[PBE] La2CoVO6 (#14): formation energy = -2.62 eV/atom
[r2SCAN+U+rVV10] CsTiCl4 (#123): formation energy = -1.99 eV/atom
[r2SCAN] RbAu4 (#63): formation energy = -0.17 eV/atom
[r2SCAN] SrSn2P2 (#194): formation energy = -0.55 eV/atom